Crystal	Space group	Method	Result
Tl4Mo5O17	P-1	DFT (r2SCAN)	number of 6s electrons per thallium atom in filled states 1.9; band center ε_6s − E_VBM of occupied Tl states -2.37 eV; number of 6p electrons per thallium atom in filled states 0.5; band center ε_6p − E_VBM of occupied Tl states -3.13 eV; number of 4d electrons per molybdenum atom in filled states 3.4; band center ε_4d − E_VBM of occupied Mo states -4.36 eV
Tl2BaNp3O12	C2/m	r2SCAN+U	saturation magnetization 0.036 T